crystal & space group & method & remark & result \\
\hline
Tl2CuCl2Br2 & I4/mmm & PBEsol & - & mean atomic volume 26 Å^3/atom \\
KRuO3 & P21/c & OFR2 & doubtful & highest spin magnetic moment among all atomic sites 0.607 μB \\